First-principles data

monoclinic ordered In$_{0.5}$Ga$_{0.5}$N (Cm)
functional: PBE
mean distance from Ga to its 4 nearest neighbours: 2.006 Å

orthorhombic TaVNbCN$_2$ (Amm2), (2+2) SL
functional: LDA
remark: doubtful: it includes the strain energy of another functional's geometry
formation energy: -1.19 eV per atom

monoclinic ZrTiSiGe (Pm)
functional: r2SCAN
density: 5.923 g/cm³
mean distance to the nearest neighbour: 2.583 Å
lattice constant a: 5.219 Å
lattice constant b: 3.763 Å
lattice constant c: 6.847 Å
β of the conventional cell: 90.24 °

hexagonal BiScO$_3$ (bismuth scandium oxide) (P6$_3$/mmc)
functional: LDA
calculated band gap: 0.98 eV

Ga2Ag2SeSTe2 (P3m1), 2/2 SL
functional: PBEsol
density of states within about 0.4 eV of the Fermi level: 0.374 states/eV per atom

InS (indium sulfide), isolated sheet, two monolayers stacked with a 180° twist, sulfur above sulfur
functional: r2SCAN
calculated band gap: 2.01 eV

Bi$_2$SSe$_2$, isolated sheet, bilayer, parallel stacking, Se over S
functional: PBEsol+D3(BJ)
ionization potential: 5.46 eV

tetragonal Ba$_2$F$_2$BrCl (P4mm), (1+1) SL
functional: revPBE
mean electron effective mass: 0.60 electron masses

tetragonal ordered MgSe$_{0.5}$S$_{0.5}$ (P4/mmm), (1+1) SL
functional: r2SCAN
volume: 19.0 Å³ per atom

monoclinic CdHg$_2$Zn$_3$S$_6$ (cadmium mercury zinc sulfide) (Cm)
functional: PBEsol
mean electron effective mass: 0.09 electron masses

trigonal Y$_2$AlGaN$_4$ (yttrium aluminum gallium nitride) (P3m1), (1+1) SL
functional: PET-MAD-S 1.6 (machine-learned potential)
volume: 14.6 Å³ per atom

tetragonal Ti-W-Co-Al compound TiWCo$_4$Al$_2$ (P4/mmm), (2+2) SL
functional: PBE
density: 8.534 g/cm³
mean distance to the nearest neighbour: 2.528 Å
lattice constant a: 4.162 Å
lattice constant c: 11.71 Å
mean distance from Ti to its 8 nearest neighbours: 2.554 Å
mean distance from W to its 8 nearest neighbours: 2.535 Å

α-WSi$_2$
functional: PET-MAD-S 1.6 (machine-learned potential)
formation energy: -0.31 eV per atom
measured: formation enthalpy = -94.1 kJ/mol (298 K)

Bi2SeTe2, sheet
functional: MS2
calculated smallest direct gap: 1.425 eV

tetragonal W-Re compound W$_3$Re (P4$_2$/mmc)
functional: PBE
density of states within about 0.4 eV of the Fermi level: 0.700 states/eV per atom

rhombohedral Mn$_6$InGaC$_2$ (manganese indium gallium carbide) (R$\bar{3}$m), (2+2) SL
functional: PBEsol
net magnetic moment: 0.83 μB per atom

trigonal InAlSbAs (P3m1), (3+3) SL
functional: r2SCAN
volume: 28.8 Å³ per atom

hexagonal LiScS$_2$ (lithium scandium sulfide) (P$\bar{6}$m2)
functional: PBEsol
remark: doubtful
mean electron effective mass: 1.00 electron masses

CsRbSn2Br6 (P4/mmm), 2 + 2 superlattice
functional: PBE
formation energy: -1.30 eV per atom

orthorhombic HfSiO$_4$ (Cmmm)
functional: HSE03
calculated band gap: 3.12 eV
measured: HfSiO4 (amorphous): band gap = 6.0 eV

monoclinic Au-Ag-In-Sn compound AuAgInSn (P2/m), (2+2) SL
functional: PBEsol
mean distance from Sn to its 6 nearest neighbours: 2.842 Å
mean distance from In to its 6 nearest neighbours: 2.835 Å

orthorhombic ordered In$_{0.5}$Ga$_{0.5}$Se (Pmn2$_1$)
functional: PBEsol
volume: 23.5 Å³ per atom

InGaSSe, isolated sheet, bilayer, one layer rotated by 180°, Se at the hollow site
functional: PBE+D3(BJ)
lattice constant a: 3.807 Å
mean distance to the nearest neighbour: 2.513 Å
height between the outermost atoms: 13.06 Å
spacing of the two layers' centres: 8.015 Å

tetragonal Mn-Cu-Cd-Al compound MnCuCdAl (P4mm)
functional: r2SCAN
density of states within about 0.4 eV of the Fermi level: 0.384 states/eV per atom
spin polarisation near the Fermi level: -20.60 %
largest spin moment on one atom: 3.197 μB